ordered In0.75Ga0.25As (Pm, No. 6) by GGA-PBEsol => formation energy -0.21 eV per atom
SrH2 (Fm-3m, No. 225) by PET-MAD-S 1.6 (machine-learned potential) => formation energy -0.65 eV per atom; vs measured: SrH2 (orthorhombic, Pnma): formation enthalpy -180 kJ/mol